We ran HSE06 hybrid DFT on Cs3YAs2 (space group Ibam) and found that its calculated least direct gap is 1.35 eV.
We ran PBE0 on ZrBiLiF8 (space group I-4) and found that its calculated least direct gap is 8.13 eV and its density is 5.16 g/cm³.
When Na2Ca3S4 (space group R-3m) is calculated with HSE06 hybrid DFT, the calculated least direct gap is 4.27 eV.
When Be2AsI (space group I-42d) is calculated with HSE06+D3, the calculated least direct gap is 2.40 eV and the density is 4.64 g/cm³.
We ran HSE06 hybrid DFT on Be2CaP2 (space group P-3m1) and found that its calculated least direct gap is 2.18 eV.
We ran HSE06 hybrid DFT on Cu4BaSe3 (space group P4/mmm) and found that its calculated least direct gap is 0.89 eV.
We ran HSE06 hybrid DFT on CsSrI3 (space group Cmcm) and found that its calculated least direct gap is 4.90 eV.
We ran r2SCAN meta-GGA on AlRbO2 (space group Fd-3m) and found that its calculated least direct gap is 4.26 eV.
When BaOsO5 (space group Cm) is calculated with HSE06 hybrid DFT, the calculated least direct gap is 2.73 eV.
We ran HSE06 hybrid DFT on IrAl3O6 (space group R3) and found that its calculated least direct gap is 4.72 eV.
When TiO2 (space group P4/nmm) is calculated with HSE06 hybrid DFT, the calculated least direct gap is 3.10 eV. As measured, TiO2 (anatase, I41/amd) has a smallest direct gap of 3.5 eV.
When ZnLi2H4 (space group Fd-3m) is calculated with HSE06 hybrid DFT, the calculated least direct gap is 4.42 eV.
When Al5CuS8 thiospinel is calculated with HSE06 hybrid DFT, the calculated least direct gap is 2.50 eV.
When sulvanite VCu3S4 (space group P-43m) is calculated with HSE06 hybrid DFT, the calculated least direct gap is 2.38 eV.
We ran HSE06 hybrid DFT on AcAgTe2 (space group P-421m) and found that its calculated least direct gap is 1.82 eV.
We ran HSE06+D3 on InOBr (space group Pmmn) and found that its calculated least direct gap is 3.61 eV, its density is 5.63 g/cm³ and its energy above competing phases is 1 meV/atom.
We ran HSE06 hybrid DFT on ScLuBaTe4 (space group Pnma) and found that its calculated least direct gap is 1.19 eV.
When TmKS2 (space group R-3m) is calculated with HSE06 hybrid DFT (remark: 4f levels left out), the calculated least direct gap is 4.10 eV.
We ran HSE06 hybrid DFT on LiNaS (space group P4/nmm) and found that its calculated least direct gap is 4.20 eV, its density is 1.97 g/cm³ and its energy above competing phases is -8 meV/atom.
When GaInBeTe4 (space group I-4) is calculated with HSE06 hybrid DFT, the calculated least direct gap is 1.77 eV.
When MgNaSb (space group P4/nmm) is calculated with HSE06 hybrid DFT, the calculated least direct gap is 1.72 eV.
We ran HSE06 hybrid DFT on SnGa2O4Cl2 (space group C2/m) and found that its calculated least direct gap is 4.59 eV.
We ran HSE06 hybrid DFT on Cd2BaTeO6 (space group R3) and found that its calculated least direct gap is 2.56 eV.
When PbPdO4 (space group P2/c) is calculated with HSE06 hybrid DFT, the calculated least direct gap is 2.75 eV.